DFT results

When Be3ONF (R3m) is calculated with r2SCAN+rVV10, the volume is 7.2 Å³ per atom. When LuNpSe4 (P2_1/m) is calculated with r2SCAN+rVV10, the density is 8.41 g/cm³, the energy above competing phases is 45 meV/atom, the cohesive energy is 5.05 eV/atom and the states at Fermi level is 0.40 per eV per atom.